With PBEsol, we obtain for La-substituted TiO2 in the brookite phase (2 La replacing Ti, 1 O vacancy, 16-f.u. cell) (lowest arrangement found, stress-free) (remark: the same calculation in r2SCAN+rVV10 missed its lab check; the rutile cell is partly reconstructed; the rutile cell can't hold a distortion that may lower it; the brookite cell is partly reconstructed; these methods wrongly put other TiO2 phases below rutile; the brookite cell's phonons weren't tested) a total energy referenced to the rutile polymorph of -66.0 meV per formula unit. Calculations on baddeleyite-type TiO2 with 2 Zr for Ti in 8 formula units (one quasi-random cell, stress-free) with PBEsol (remark: not checked against measurements; these methods wrongly put other TiO2 phases below rutile; the baddeleyite-type cell's phonons weren't tested) yield a total energy referenced to the rutile polymorph of -24.6 meV per formula unit. Calculations on anatase TiO2 with 4 Ga for Ti and 4 Ta for Ti in 8 formula units (lowest arrangement found, stress-free) with HSE06 on r²SCAN+rVV10 geometries (remark: the same calculation in r2SCAN+rVV10 missed its lab check; these methods wrongly put other TiO2 phases below rutile) yield a total energy referenced to the rutile polymorph of -39.7 meV per formula unit. With r²SCAN+rVV10, we obtain for TiO2:Pb,F (α-PbO2 structure, 1 Pb_Ti and 2 F_O per cell of 8 f.u.) (lowest arrangement found, stress-free) (remark: this method missed its lab check; the α-PbO2-type cell is partly reconstructed; functionals give different forms of the α-PbO2-type cell; these methods wrongly put other TiO2 phases below rutile; the α-PbO2-type cell's phonons weren't tested) a total energy referenced to the rutile polymorph of -11.4 meV per formula unit. With LDA, we obtain for Zn/W co-substituted anatase TiO2 with 1 Zn and 1 W on the Ti sublattice per 8 f.u. (lowest arrangement found, stress-free) (remark: the same calculation in r2SCAN+rVV10 missed its lab check; these methods wrongly put other TiO2 phases below rutile) a total energy referenced to the rutile polymorph of -27.8 meV per formula unit. With HSE06 on r²SCAN+rVV10 geometries, we obtain for boron-doped TiO2 anatase (2 B in place of titanium and 1 vacant oxygen site in 8 formula units) (lowest arrangement found, stress-free) (remark: the same calculation in r2SCAN+rVV10 missed its lab check; the rutile cell is probably only metastable; the anatase cell is probably only metastable; these methods wrongly put other TiO2 phases below rutile) a total energy referenced to the rutile polymorph of -102.1 meV per formula unit. With r²SCAN+rVV10, we obtain for TiO2 anatase (stress-free) (remark: this method missed its lab check; these methods wrongly put other TiO2 phases below rutile) a total energy referenced to the rutile polymorph of -4.3 meV per formula unit. Calculations on (Al, Ta) co-doped TiO2 in the α-PbO2 structure (1 Al and 1 Ta on Ti sites per 16 f.u.) (lowest arrangement found, stress-free) with HSE06 on r²SCAN+rVV10 geometries (remark: the same calculation in r2SCAN+rVV10 missed its lab check; these methods wrongly put other TiO2 phases below rutile; the α-PbO2-type cell's phonons weren't tested) yield a total energy referenced to the rutile polymorph of -0.8 meV per formula unit. With PBEsol, we obtain for an anatase cell of 8 TiO2 units with lead replacing 1 of the titanium atoms and 2 H in the interstices (lowest arrangement found, stress-free) (remark: the same calculation in r2SCAN+rVV10 missed its lab check; these methods wrongly put other TiO2 phases below rutile) a total energy referenced to the rutile polymorph of -97.3 meV per formula unit. Calculations on Al/Sb co-substituted anatase TiO2 with 2 Al and 2 Sb on the Ti sublattice per 8 f.u. (lowest arrangement found, stress-free) with PBEsol (remark: the same calculation in r2SCAN+rVV10 missed its lab check; these methods wrongly put other TiO2 phases below rutile) yield a total energy referenced to the rutile polymorph of 81.6 meV per formula unit. Calculations on an anatase cell of 16 TiO2 units with nitrogen replacing 1 of the oxygen atoms and 1 H in the interstices (lowest arrangement found, stress-free) with r²SCAN+rVV10 (remark: this method missed its lab check; the rutile cell can't hold a distortion that may lower it; these methods wrongly put other TiO2 phases below rutile) yield a total energy referenced to the rutile polymorph of -7.2 meV per formula unit. Calculations on anatase TiO2 with 1 Ba for Ti and 2 interstitial H in 16 formula units (lowest arrangement found, stress-free) with PBEsol (remark: the same calculation in r2SCAN+rVV10 missed its lab check; the rutile cell is partly reconstructed; the rutile cell can't hold a distortion that may lower it; these methods wrongly put other TiO2 phases below rutile) yield a total energy referenced to the rutile polymorph of -105.5 meV per formula unit. With LDA, we obtain for anatase TiO2:Zr (5 Zr_Ti per 8 f.u.) (one quasi-random cell, stress-free) (remark: the same calculation in r2SCAN+rVV10 missed its lab check; these methods wrongly put other TiO2 phases below rutile) a total energy referenced to the rutile polymorph of -41.9 meV per formula unit. With HSE06 on r²SCAN+rVV10 geometries, we obtain for (Er, Ta) co-doped TiO2 in the α-PbO2 structure (1 Er and 1 Ta on Ti sites per 8 f.u.) (lowest arrangement found, stress-free) (remark: the same calculation in r2SCAN+rVV10 missed its lab check; the α-PbO2-type cell is partly reconstructed; these methods wrongly put other TiO2 phases below rutile; the α-PbO2-type cell's phonons weren't tested) a total energy referenced to the rutile polymorph of -37.0 meV per formula unit. With HSE06 on r²SCAN+rVV10 geometries, we obtain for anatase TiO2 with 3 Ga_Ti + 1 Ga_i per 12 f.u. (lowest arrangement found, stress-free) (remark: the same calculation in r2SCAN+rVV10 missed its lab check; the rutile cell can't hold a distortion that may lower it; these methods wrongly put other TiO2 phases below rutile) a total energy referenced to the rutile polymorph of -69.0 meV per formula unit. Calculations on Al/Ta co-substituted anatase TiO2 with 4 Al and 4 Ta on the Ti sublattice per 8 f.u. (lowest arrangement found, stress-free) with PBEsol (remark: the same calculation in r2SCAN+rVV10 missed its lab check; these methods wrongly put other TiO2 phases below rutile) yield a total energy referenced to the rutile polymorph of 0.4 meV per formula unit. Calculations on anatase TiO2:Ge (1 Ge_Ti per 16 f.u.) (stress-free) with LDA (remark: the same calculation in r2SCAN+rVV10 missed its lab check; these methods wrongly put other TiO2 phases below rutile) yield a total energy referenced to the rutile polymorph of -21.3 meV per formula unit. Calculations on baddeleyite-type TiO2 with 4 Zr for Ti in 8 formula units (one quasi-random cell, stress-free) with PBEsol (remark: not checked against measurements; functionals give different forms of the baddeleyite-type cell; these methods wrongly put other TiO2 phases below rutile; the baddeleyite-type cell's phonons weren't tested) yield a total energy referenced to the rutile polymorph of -114.0 meV per formula unit. Calculations on calcium-doped TiO2 anatase (1 Ca in place of titanium and 1 vacant oxygen site in 12 formula units) (lowest arrangement found, stress-free) with PBEsol (remark: the same calculation in r2SCAN+rVV10 missed its lab check; the rutile cell is partly reconstructed; the rutile cell can't hold a distortion that may lower it; these methods wrongly put other TiO2 phases below rutile) yield a total energy referenced to the rutile polymorph of -107.6 meV per formula unit. With LDA, we obtain for TiO2:In,F (α-PbO2 structure, 1 In_Ti and 1 F_O per cell of 8 f.u.) (lowest arrangement found, stress-free) (remark: the same calculation in r2SCAN+rVV10 missed its lab check; these methods wrongly put other TiO2 phases below rutile; the α-PbO2-type cell's phonons weren't tested) a total energy referenced to the rutile polymorph of -21.6 meV per formula unit. With HSE06 on r²SCAN+rVV10 geometries, we obtain for Sc/W co-substituted anatase TiO2 with 2 Sc and 1 W on the Ti sublattice per 8 f.u. (lowest arrangement found, stress-free) (remark: the same calculation in r2SCAN+rVV10 missed its lab check; these methods wrongly put other TiO2 phases below rutile) a total energy referenced to the rutile polymorph of -78.2 meV per formula unit. With r²SCAN+rVV10, we obtain for anatase TiO2 with 1 Al for Ti and 1 interstitial Li in 8 formula units (lowest arrangement found, stress-free) (remark: this method missed its lab check; these methods wrongly put other TiO2 phases below rutile) a total energy referenced to the rutile polymorph of -51.9 meV per formula unit. Calculations on Ca/Ta co-substituted anatase TiO2 with 1 Ca and 2 Ta on the Ti sublattice per 16 f.u. (lowest arrangement found, stress-free) with r²SCAN+rVV10 (remark: this method missed its lab check; the rutile cell can't hold a distortion that may lower it; these methods wrongly put other TiO2 phases below rutile) yield a total energy referenced to the rutile polymorph of 17.6 meV per formula unit. Calculations on gallium-doped TiO2 anatase (2 Ga in place of titanium and 1 vacant oxygen site in 12 formula units) (lowest arrangement found, stress-free) with LDA (remark: the same calculation in r2SCAN+rVV10 missed its lab check; these methods wrongly put other TiO2 phases below rutile) yield a total energy referenced to the rutile polymorph of -32.2 meV per formula unit.